Calculations on trimethyl(pyrrolidino)silane adsorbed on Ru(0001), with a quarter layer of O in hcp hollows (2×2) (adsorbed without dissociation, 0.99/nm²) with r²SCAN+rVV10 yield an adsorbate net charge from Bader analysis of 0.18 e and a ΔΦ of -1.21 eV. Calculations on a Ga atom (bonded to 4 O; 2.65 Å from the defect) at interstitial H (charge +1; as a hydroxyl; nearest metals Zn at 2.3 Å, Ga at 2.5 Å, Zn at 2.6 Å, Ga at 2.7 Å and Zn at 3.4 Å) in InGaZnO4 (amorphous) with DFT-r2SCAN (remark: such values missed their lab check; a learned potential made the glass) yield a C_Q(⁷¹Ga) of 20.1 MHz and a quadrupolar asymmetry parameter ηQ of 0.11.